| Formula | Space group | System | Method | Formation energy [eV] |
|---|---|---|---|---|
| CuGaAl | P4/nmm | neutral vacancy on the Ga sublattice, 24-atom cell, from the pure elements | PET-MAD-S 1.6 (machine-learned potential) | 1.7 |